Computed values

r²SCAN+rVV10 gives pristine CoSi2(111) slab with Si-Co-Si trilayer termination after Br adsorption at 3.6 per nm² (cell area 1.10 nm²) (remark: from a provisional projection) an ICOHP_avg,before of retained Si–Co back bonds for surface Si that ends up bonded to 1 added Br of -2.43 eV and a mean ICOHP per intact Si–Co back bond in the modified surface, surface Si carrying 1 added Br of -2.26 eV.